DFT results

EAM (force field) run on TiW in Cmmm, No. 65, +2.4% shear strain between [010] and [100] finished: energy relative to the unstrained structure = 3.312 meV/atom, τ_shear = 2.636 GPa
DFT (PBEsol) run on B2NP in R3m, No. 160, -2.4% biaxial strain in the (0001) plane finished: energy relative to the unstrained structure = 16.90 meV/atom, mean in-plane stress σ∥ (positive = tensile) = -13.03 GPa
PET-MAD-S 1.6 (machine-learned potential) run on ordered Sn0.25Si0.75C in P-43m, No. 215, +0.5% uniaxial strain along [111] finished: energy relative to the unstrained structure = 0.394 meV/atom, uniaxial stress (+ tensile, − compressive) = 2.200 GPa
PW91 run on Y2TaNbO8 in C2, No. 5, -3% uniaxial strain along [010] finished: energy relative to the unstrained structure = 6.927 meV/atom, uniaxial stress (+ tensile, − compressive) = -6.048 GPa